Crystal  Symmetry  Theory  Result
VZn$_3$O$_5$  P$\bar{1}$  r²SCAN+U+rVV10  theoretical smallest direct band-gap energy E$_g$,dir 1.72 eV
WInN$_3$  Cmme  r²SCANh  theoretical smallest direct band-gap energy E$_g$,dir 1.96 eV; mass per unit volume 5.83 g/cm³; energy relative to competing phases 150 meV per atom
KP$_3$I$_4$  P$\bar{1}$  r2SCAN  theoretical smallest direct band-gap energy E$_g$,dir 1.92 eV; theoretical band gap including spin-orbit coupling 1.86 eV
SbTe$_2$IO$_{12}$  P$\bar{1}$  HSE06  theoretical smallest direct band-gap energy E$_g$,dir 2.97 eV